Simulation summary

* (110)-oriented tetragonal Ba2Cd surface in I4/mmm, 11.9 Å film: PBEsol+SOC average DOS within approximately ±0.2 eV of the Fermi level 1.105 states/eV per atom
* tetragonal Rh4NiZnIn2 in P4/mmm, substitutional Au impurity at the Zn site, 1 in 4: PET-OMat-S (machine-learned potential) substitution energy E_sub 1.22 eV